{"formula": "YRu2Si2", "sg": "#139", "xc": "DFT (r2SCAN)", "enthalpy of formation [eV per atom]": -0.97}
{"formula": "LiFeP", "sg": "#129", "xc": "r²SCAN+rVV10", "enthalpy of formation [eV per atom]": -0.59}
{"formula": "BaSrInSbO6", "sg": "#216", "xc": "DFT (r2SCAN)", "enthalpy of formation [eV per atom]": -2.39}
{"formula": "PbSb2O6-type calcium metaantimonate", "sg": "#162", "xc": "DFT (PBEsol)", "enthalpy of formation [eV per atom]": -1.94}